{"compound": "tetragonal Zr2AgAl", "space_group": "P4/mmm, #123", "system": "neutral Al self-interstitial, supercell size: 32 atoms", "method": "r2SCAN+D3(BJ)-ATM", "density of states within about 0.4 eV of the Fermi energy [states/eV per atom]": 0.673}
{"compound": "orthorhombic BaPd2Al5", "space_group": "Immm, #71", "system": "neutral Ba vacancy, 32-atom supercell, elemental reference states", "method": "DFT-r2SCAN", "formation energy E_f [eV]": 3.69}
{"compound": "monoclinic Ga5AlNP5", "space_group": "Pm, #6", "system": "neutral P-on-Ga antisite defect (site 4 of 5), supercell size: 24 atoms", "method": "RS-DDH", "remark": "doubtful", "calculated width of the largest electronic gap close to EF [eV]": 0.422}
{"compound": "ZnSeO3", "space_group": "Pnma", "system": "Cd substituting for Zn, 1 in 8", "method": "DFT-HSE06", "calculated width of the largest electronic gap close to EF [eV]": 5.048, "calculated E_LUMO − E_HOMO [eV]": 5.048}
{"compound": "triclinic Ta7VC8", "space_group": "P-1, #2", "system": "N incorporated on the C sublattice (site 4 of 4), 1 of 16 replaced", "method": "N12", "remark": "doubtful: it includes the strain energy of another functional's geometry", "substitution energy [eV]": -0.87}
{"compound": "orthorhombic H2NiC2N4", "space_group": "Pnnm, #58", "method": "optB88-vdW", "calculated E_LUMO − E_HOMO [eV]": 0.928}
{"compound": "hexagonal Co4PdNi", "space_group": "P-6m2, #187", "method": "DFT-PBEsol", "a-axis length [angstrom]": 2.534, "unit-cell edge length c [angstrom]": 12.14, "density ρ [g/cc]": 9.861, "mean nearest-neighbour (NN) spacing [angstrom]": 2.431, "closest atom–atom distance [angstrom]": 2.397}
{"compound": "tetragonal TiPd4(110) surface", "space_group": "I4/m, #87", "system": "film thickness 8.7 Å", "method": "PET-MAD-S 1.6 (machine-learned potential)", "γ_surf [J/m^2]": 1.89}
{"compound": "trigonal Ni2AuCuSn4", "space_group": "P-3m1, #164", "method": "DFT-HSE06", "density of states within about 0.4 eV of the Fermi energy [states/eV per atom]": 0.323}
{"compound": "trigonal IrCo4Pt", "space_group": "P-3m1, #164", "method": "DFT-PBEsol", "lowest q = 0 optical phonon frequency ν_opt (minus sign if imaginary) [cm⁻¹]": 54.20}
{"compound": "ScSH", "space_group": "P-6m2", "method": "rSCAN", "calculated width of the largest electronic gap close to EF [eV]": 1.189, "calculated E_LUMO − E_HOMO [eV]": 1.189}
{"compound": "hexagonal RuZn2Si", "space_group": "P6_3/mmc, #194", "method": "DFT (LDA)", "remark": "doubtful", "density of states within about 0.2 eV of the Fermi energy [states/eV per atom]": 0.396}
{"compound": "tetragonal Cu2AsO4", "space_group": "I4_1/amd, #141", "system": "P incorporated on the As sublattice, 1 of 4 replaced", "method": "DFT-PBEsol", "density of states within about 0.4 eV of the Fermi energy [states/eV per atom]": 0.336, "spin polarisation of the electronic states near the Fermi level [%]": -67.58, "net spin magnetic moment per cell [μ_B]": 3.984, "maximum atom-resolved spin moment [μ_B]": 0.363}
{"compound": "triclinic Zn4In4GaGe3", "space_group": "P1, #1", "method": "SevenNet-l3i5 (machine-learned potential)", "remark": "doubtful: it relaxed to a cell whose proportions differ from the given one's by over 8%", "atomic volume [Å3/atom]": 21.0}
{"compound": "tetragonal Ti2Ni2Al", "space_group": "P4/mbm, #127", "method": "r2SCAN+rVV10", "density of states within about 0.4 eV of the Fermi energy [states/eV per atom]": 0.614}
{"compound": "TiZn3", "system": "slab cut parallel to the (0001) plane, roughly 8 Å in thickness, outermost Zn sites occupied by Pt", "method": "HISS", "work function [eV]": 4.83}